Calculated properties

[rev-vdW-DF2] H transfer from N₂H₄* to Me-amd* to form HMe-amd* and NH₂NH* on Ru(101̄1), HMe-amd: N,N'-dimethylacetamidine, Me-amd: N,N'-dimethylacetamidinate (remark: not checked against measurements): reaction energy for separately adsorbed reactants and products = -0.40 eV